Calculated properties

According to binary-encounter-Bethe (BEB) theory on Hartree-Fock orbitals with an ωB97M-V threshold, gaseous W(PF3)4 (name: tetrakis(trifluorophosphine)tungsten) (remark: not checked against measurements) has a total electron-impact ionization cross section at 70 eV of 23.4 Å², a total electron-impact ionization cross section at 100 eV of 24.7 Å², a total electron-impact ionization cross section at 200 eV of 22.2 Å², a total electron-impact ionization cross section at 500 eV of 14.5 Å² and a total electron-impact ionization cross section at 1000 eV of 9.17 Å².